Calculated properties

LaIrAs2 (space group R-3m); r2SCAN; abs(CQ) for Ir 90.0 MHz; max. NQR freq. (Ir) 45.0 MHz
FeNi2Cu (space group I4/mmm); r2SCAN with spin–orbit coupling; magnetic anisotropy energy density -0.36 MJ/m³; E_MAE -0.033 meV per magnetic atom
Y3PtGa3Ge2 (space group P-62m); r2SCAN; ηQ(Y) 0.21; Vzz(Pt) -1.14 ×10²¹ V/m²; ηQ(Pt) 0.00
Ca3Ge2As4 (space group P2_1/c); HSE06; thermoelectric power of the undoped crystal at 600 K -106 uV/K
KHgSbBr6 (space group P312); r2SCAN+rVV10; abs(CQ) for Hg 0.239 MHz; max. NQR freq. (Hg) 0.120 MHz; Vzz(Sb) 0.048 ×10²¹ V/m²; abs(CQ) for Sb 0.625 MHz; max. NQR freq. (Sb) 0.187 MHz
rhombohedral BiAlO3, vacancy on the aluminum sublattice (V(Al)), in the growth that favours it most; r2SCAN with HSE06 band edges; formation energy E_f of the defect with charge +1 for a Fermi level at the top of the valence band 3.54 eV
K4Nb8SiO18(PO4)4 (space group P-4m2), Nb on Si's site, in the growth that favours it most; r2SCAN with HSE06 band edges (remark: further charges may be stable; By its imaginary polar vibration the perfect crystal would distort at 0 K, and these numbers are for the undistorted form); formation energy E_f of the defect with charge +1 for a Fermi level at the top of the valence band -3.18 eV
K2Ag(CO3)2 (space group C2/m); r2SCAN shifted to the HSE06 gap; optical constant n at 589 nm 1.80
delafossite AgInO2, magnesium substitutional on indium (Mg(In)), in equilibrium with the phases into which the crystal would decompose; r2SCAN with HSE06 band edges; formation energy E_f of the defect with charge 0 for a Fermi level at the top of the valence band 1.53 eV; formation energy E_f of the defect with charge -1 for a Fermi level at the top of the valence band 1.64 eV
orthorhombic BiNbO4 (010)/cubic AlP (110) heterostructure; r2SCAN+rVV10 with HSE06 band edges (remark: this method missed its lab check); conduction band lineup (film measured from the substrate) 0.28 eV
Ag2HgGeTeS3 (space group Cm); r2SCAN+rVV10; rms vibrational amplitude of Ag in the a direction at 298 K 0.186 Å; root mean square displacement (RMSD) of Ag along the crystallographic b axis at 298 K 0.221 Å; root mean square atomic displacement (Ag, ∥ c, 298 K) 0.186 Å; rms vibrational amplitude of Hg in the a direction at 298 K 0.156 Å; root mean square displacement (RMSD) of Hg along the crystallographic b axis at 298 K 0.199 Å; root mean square atomic displacement (Hg, ∥ c, 298 K) 0.172 Å
ZnAl2Se2S2 (space group C2); r2SCAN; rms vibrational amplitude of Se in the a direction at 298 K 0.098 Å; root mean square displacement (RMSD) of Se along the crystallographic b axis at 298 K 0.097 Å; root mean square atomic displacement (Se, ∥ c, 298 K) 0.093 Å; rms vibrational amplitude of S in the a direction at 298 K 0.090 Å; root mean square displacement (RMSD) of S along the crystallographic b axis at 298 K 0.097 Å; root mean square atomic displacement (S, ∥ c, 298 K) 0.098 Å
Rh (111)/Sr-terminated SrVO3 (001); r2SCAN+rVV10; metal–substrate distance 3.03 Å
Pt (100)/ML Bi2Te3 junction; r2SCAN+rVV10 with HSE06 band edges (remark: the sheet didn't stay whole; this method failed a lab check: a barrier's change between two contacts, against spectra); electron injection barrier -0.653 eV; hole injection barrier 1.091 eV
Mg3CuAu2 (space group Cmmm); r2SCAN; Vzz(Au) 3.14 ×10²¹ V/m²; ηQ(Au) 0.01; abs(CQ) for Au 41.5 MHz; max. NQR freq. (Au) 20.8 MHz
Ca12Al14O33 (space group I-4), holes; r2SCAN with spin–orbit coupling (remark: The holes are so heavy that they may hop rather than move in bands, which the calculation assumes); S (900 K, doping 1e+21 cm⁻³) 114 uV/K
HgP15 (space group P-1); r2SCAN+rVV10; Vzz(Hg) -30.9 ×10²¹ V/m²; ηQ(Hg) 0.57; abs(CQ) for Hg 289 MHz; max. NQR freq. (Hg) 152 MHz
monoclinic ZrO2 (space group P2_1/c), hydrogen–oxygen defect pair (H(i)–O(i)); HSE06; complex binding energy ((H(i)–O(i)) (q = +3) from H(i) (q = +1) + O(i) (q = +2), > 0 is attractive) -0.17 eV
Y2VCo16 (space group R3m); r2SCAN with spin–orbit coupling; μ₀H_K 1.2 T
Cd3Te2Se (space group Cc); r2SCAN+rVV10; rms vibrational amplitude of Cd in the a direction at 298 K 0.154 Å; root mean square displacement (RMSD) of Cd along the crystallographic b axis at 298 K 0.153 Å; root mean square atomic displacement (Cd, ∥ c, 298 K) 0.155 Å; rms vibrational amplitude of Te in the a direction at 298 K 0.134 Å; root mean square displacement (RMSD) of Te along the crystallographic b axis at 298 K 0.133 Å; root mean square atomic displacement (Te, ∥ c, 298 K) 0.136 Å
Fe3PtAs4 (space group Pm); r2SCAN with spin–orbit coupling; orbital contribution to the Pt magnetic moment with spins oriented along [0.02 0 1] 0.004 μB
BaSrAuZn (space group Amm2), 197Au Mössbauer spectrum; r2SCAN; ΔEQ(Au) -1.77 mm/s; Vzz(Au) -16.4 ×10²¹ V/m²; ηQ(Au) 0.30
Sr5TaN4F2 (space group Amm2); r2SCAN; convex hull distance ΔE_hull 70 meV per atom; cohesive energy 5.00 eV/atom; ΔEf with SOC -1.849 eV/atom
EuAl2S4 (space group Cccm); r2SCAN with spin–orbit coupling; magnetic anisotropy energy density 0.39 MJ/m³; E_MAE 0.40 meV per magnetic atom